Within DD-PBE0 on HSE06 geometries, a substitutional Ag dopant in diamond cubic Si (charge -2, spin 1/2, about C1 symmetry, nucleus: Ag with 4 Si at 2.40 to 2.44 Å, part of the defect, 2.44 Å from the atom with the most spin) (remark: transition-metal guests' couplings missed their lab check; the orbital term is left out, and may be large) is found to have a Fermi contact term a for ¹⁰⁷Ag of 10.7 MHz and a (A∥ − A_iso)/2 for ¹⁰⁷Ag of -15.3 MHz.